Task: estimate the HSE06 on r²SCAN geometries result for an O atom (bonded to 2 Ga and 1 Zn; 3.93 Å from the defect) at an O vacancy (charge +2; the missing O was bonded to 3 Ga and 1 Zn; nearest metals Ga at 2.1 Å, Zn at 2.3 Å, Ga at 2.4 Å, Ga at 2.4 Å and Ga at 3.1 Å) in amorphous InGaZnO4 of low density (5.53 g/cm³) (remark: such values missed their lab check; a learned potential made the glass).
Answer: ¹⁷O C_Q 5.52 MHz